We ran GFN1-xTB (tight binding) on O substituting for N (site 1 of 2) in B3N2P (space group P3m1) (25% O) and found that its DOS near E_F (about ±0.4 eV) is 0.082 states/eV per atom. We ran r2SCAN+rVV10 on a neutral Ta vacancy (V_Ta) in TaWS2Se2 (space group P3m1, No. 156) (24-site supercell) and found that its DOS near E_F (about ±0.4 eV) is 0.245 states/eV per atom. We ran DFT-PBEsol on Nb4NiSn (space group P4/mcc) and found that its DOS near E_F (about ±0.4 eV) is 0.933 states/eV per atom. We ran r2SCAN+D3(BJ) on a neutral N vacancy (V_N) in GaAlNAs (space group P3m1, No. 156) (36-site supercell) and found that its DOS near E_F (about ±0.4 eV) is 0.189 states/eV per atom. We ran DFT-r2SCAN on SrCu2O3 (space group Pmmn, No. 59) and found that its DOS near E_F (about ±0.4 eV) is 0.291 states/eV per atom. We ran DFT-r2SCAN on BaCu2Ga (space group R-3m) and found that its DOS near E_F (about ±0.4 eV) is 0.490 states/eV per atom. When the IrPdSi2 (100) surface (space group Pmn2_1, No. 31) (film thickness 3.5 Å) is calculated with DFT-PBE, the DOS near E_F (about ±0.4 eV) is 0.594 states/eV per atom. We ran vdW-DF-cx on a Bi-for-Ti substitution (Bi_Ti) (site 1 of 2) in Ti3VO8 (space group Cmmm, No. 65) (1 out of 6) (remark: doubtful) and found that its DOS near E_F (about ±0.4 eV) is 0.167 states/eV per atom and its DOS spin polarization near E_F is 47.91 %. We ran DFT-PBEsol on N substituting for O (site 3 of 4) in SrCaIr3O8 (space group R3m) (1 in 16) and found that its DOS near E_F (about ±0.4 eV) is 0.462 states/eV per atom. When a neutral Mo vacancy in NbMoCr2Al2C2 (space group P3m1) (32-atom cell) is calculated with DFT (LDA) (remark: doubtful: the average over energy may be far from the value at the Fermi level itself, and can even change the other way), the DOS near E_F (about ±0.4 eV) is 0.583 states/eV per atom. We ran DFT (LDA) on Al substituting for Sn (next to 3 Ge and 1 Si) in Sn2SiGe3 (space group P3m1) (1 in 8) and found that its DOS near E_F (about ±0.4 eV) is 0.142 states/eV per atom. We ran DFT-r2SCAN on Hg substituting for In (next to 3 Ag, 4 Au and 5 Pd) in Pd4Au3Ag2In3 (space group Imm2) (16.7% Hg) and found that its DOS near E_F (about ±0.4 eV) is 0.312 states/eV per atom. We ran PW91 on a Bi-for-Si substitution (Bi_Si) (site 1 of 6) in BaLaAuSi3 (space group Amm2, No. 38) (1 out of 12) and found that its DOS near E_F (about ±0.4 eV) is 0.490 states/eV per atom. When 4Hb-TaSe2 is calculated with DFT (LDA) (remark: doubtful), the DOS near E_F (about ±0.4 eV) is 0.544 states/eV per atom. When a Pb-for-Sn substitution (Pb_Sn) in yuanjiangite (AuSn) (1 out of 16) is calculated with DFT (LDA) (remark: doubtful), the DOS near E_F (about ±0.4 eV) is 0.311 states/eV per atom. When NbMoAl10 (space group R-3, No. 148) is calculated with DFT-PBE, the DOS near E_F (about ±0.4 eV) is 0.235 states/eV per atom. We ran DFT-PBE on Hf substituting for Zr (11-fold site) in Zr6CuBi2 (space group P-62m) (8.33% Hf) and found that its DOS near E_F (about ±0.4 eV) is 0.805 states/eV per atom. When a P-for-C substitution (P_C) (next to 2 Hf and 4 Zr) in HfZrC2 (space group P4/mmm, No. 123) (1 out of 16) is calculated with DFT-PBE, the DOS near E_F (about ±0.4 eV) is 0.164 states/eV per atom. When a neutral Mo vacancy (V_Mo) in PtMoO4 (space group Cmmm, No. 65) (24-site supercell) is calculated with DFT-PBEsol, the DOS near E_F (about ±0.4 eV) is 0.436 states/eV per atom. We ran LAK on Li2AgBi (space group F-43m, No. 216) and found that its DOS near E_F (about ±0.4 eV) is 0.051 states/eV per atom. We ran DFT-PBEsol on a neutral Ga vacancy (V_Ga) in FeGa2Te4 (space group P-42m, No. 111) (28-site supercell) (remark: not the ground state) and found that its DOS near E_F (about ±0.4 eV) is 0.543 states/eV per atom, its DOS spin polarization near E_F is -35.68 %, its M_tot per cell is 14.12 μ_B and its highest spin magnetic moment among all atomic sites is 2.894 μ_B. When a neutral Al-on-V antisite (5-fold site) in AlVC2 (space group P3m1) (32-atom cell) is calculated with DFT-PBEsol, the DOS near E_F (about ±0.4 eV) is 0.174 states/eV per atom. When a neutral Co-on-Al antisite (next to 6 Al, 4 Co and 4 Ir) in IrCoCuAl3 (space group P4mm) (24-atom cell) is calculated with DFT (LDA), the DOS near E_F (about ±0.4 eV) is 0.492 states/eV per atom, the DOS spin polarization near E_F is -31.87 % and the highest spin magnetic moment among all atomic sites is 1.533 μ_B. When a neutral Pd antisite on the Ge site (Pd_Ge) (next to 3 Ir, 1 Ni and 5 Pd) in IrPd2NiGe2 (space group P2_1/m, No. 11) (24-site supercell) is calculated with DFT-r2SCAN, the DOS near E_F (about ±0.4 eV) is 0.513 states/eV per atom.